DFT results

Si(100)-(2×1) with the dangling bond of each dimer atom saturated by H, band of the scissor of CH2 bonded to C and Si (one mode per cell) at the reacting site after the step Si-H* + Si(nPr)Cl3 → Si-Si(nPr)Cl2* + HCl, in-plane cell area of 1.2 nm² by rev-vdW-DF2 (remark: not checked against measurements; the product may have lower forms) → infrared intensity (per cell, field normal to the surface) 0.9 km/mol
α-cristobalite SiO2(101) with 4.9 single silanols per nm², band of the O-H stretch of OH bonded to Ru and Si (one mode per cell) at the reacting site after the step O-H* + Ru(EtCp)(dmpd) → O-Ru(EtCp)* + Hdmpd (dmpd = 2,4-dimethylpentadienyl), 1.6 nm² cell by r²SCAN+rVV10 (remark: not checked against measurements; the product may have lower forms) → infrared intensity (per cell, field normal to the surface) 7.7 km/mol